Simulation summary

Within GGA-PBEsol, the band of the antisymmetric Hf-Cl stretch of Cl bonded to Hf (one mode per cell) at the reacting site after the step S-H* + HfCl4 → S-HfCl3* + HCl on Ge(100)-(2×1), with one SH and one H on each dimer, and every SH on the same side of the row (1.3 nm² cell) (remark: not checked against measurements; the product may have lower forms; rough, from few k-points) is found to have an IR intensity per cell summed over both in-plane directions of 190 km/mol. Mg solute at the Rh Σ5(310)[001] STGB (fcc) (substituting for Rh, 1.09 solute atoms per nm²) was studied in PBEsol + Landauer transport (remark: the same calculation in r2SCAN missed its lab check on pure metals' clean boundaries; may not be converged), where its additional specific resistance due to the solute equals -0.026 fΩ m², its AR equals 0.517 fΩ m², its average probability of electron reflection equals 54.9 % and its area-normalized Landauer conductance equals 1.060 ×10¹⁵ S/m². freestanding 1T-HfS2 monolayer with one Hf adatom was studied in HSE (remark: a further charge may be stable), where its highest stable charge state equals 2 e and its stable charge state, min. equals -1 e. The reaction O-Mn(EtCp)* + NH3 → O-Mn(NH2)* + EtCpH (co-reactant's ligand exchange; following O-H* + Mn(EtCp)2 → O-Mn(EtCp)* + EtCpH; the grafted Mn is bonded to one O and one OH of the surface) on hydroxylated (101) surface of α-cristobalite SiO2, 4.9 OH nm⁻², all single silanols (1.63 nm² cell) was studied in r2SCAN+rVV10 (remark: not checked against measurements), where its binding energy before reaction (negative if bound) equals -0.95 eV and its energy change from the separated reactants to the separated products, at the energetically preferred site found equals 0.65 eV. An O atom (bonded to 1 N at 1.49 Å, 1 Ga at 1.91 Å and 1 Zn at 2.19 Å; bonded to the added N; 6.0 Å into the amorphous InGa3Zn2O8 from the other interface) at an O vacancy with added N (charge +1; 6.7 Å into the amorphous InGa3Zn2O8 from the interface) in a stack of a-HfO2 on a-InGa3Zn2O8 was studied in HSE06 ΔSCF (remark: atoms' shifts narrowly missed their lab check; one small model of the interface; includes a wider rearrangement of the stack), where its O 1s core-level shift with respect to the mean binding energy in the interior of a-InGa3Zn2O8 without the defect equals 2.08 eV. RhCl3 adsorbed on Si-terminated MnP-type RhSi(011) (axes b < a < c) precovered with 7.6 CH3 per nm² (1.58 nm² cell) was studied in optB88-vdW//rev-vdW-DF2 (remark: the same calculation in rev-vdW-DF2 missed its lab check on clean surfaces; the layer rearranges into a higher form than its reference, and a lower one may exist; the search may have missed a lower arrangement of the layer), where its Ead (negative = bound) equals -2.36 eV. Within PBEsol ΔSCF on HSE06 geometries, an O atom (bonded to 2 Zn at 1.98 to 2.00 Å and 2 In at 2.19 Å; 2.7 Å from the defect's centre; 6.4 Å into the amorphous InGaZnO4 from the interface) at interstitial O (charge -2; 4.4 Å into the amorphous InGaZnO4 from the interface) in a stack of a-SiO2 on a-InGaZnO4 (remark: atoms' shifts narrowly missed their lab check; one small model of the interface; atoms move off their sites; not converged with the cell's size) is found to have an O 1s core-level shift with respect to the mean binding energy in the interior of a-InGaZnO4 without the defect of -0.93 eV and an oxygen 1s chemical shift excluding final-state screening, referred to the average photoemission line inside the amorphous InGaZnO4 film without the defect of -0.91 eV. The band of the antisymmetric Si-N stretch of NH bonded to two Si (mixed with the Si-N stretch of NH2 bonded to Si; 3 modes per cell) on amorphous Si2N2O with 1.7 NH2, 3.4 OH and 3.4 NH per nm² (1.2 nm² cell) was studied in GGA-PBEsol (remark: such values missed their lab check in r2SCAN+rVV10; one small patch, and a learned potential made the glass), where its harmonic freq. (intensity-weighted avg.) equals 887 cm⁻¹.